Q: What does ωB97M-V//ωB97X-D3(BJ) give for gaseous HfF4(NHMe2) (name: (dimethylamine)tetrafluorohafnium)?
A: The cation relaxation energy, E(relaxed) − E(at neutral geometry), for a cation in loosely bound fragments is -2.20 eV.

Task: estimate the ωB97M-V//ωB97X-D3(BJ) result for gaseous MoO2S (name: dioxosulfidomolybdenum).
Answer: energy of the optimised cation relative to the vertically ionised molecule -0.30 eV and ΔE for anion relaxation from the neutral equilibrium structure -0.28 eV

Q: What does ωB97M-V//ωB97X-D3(BJ) give for gaseous In(CH2tBu)Cl2 (name: dichloro(neopentyl)indium) (remark: the ion is at best metastable)?
A: The energy of the optimised cation relative to the vertically ionised molecule is -0.85 eV.

Task: estimate the ωB97M-V//ωB97X-D3(BJ) result for gaseous CoHF (name: fluorohydridocobalt) (remark: spin-contaminated).
Answer: energy of the optimised cation relative to the vertically ionised molecule -0.68 eV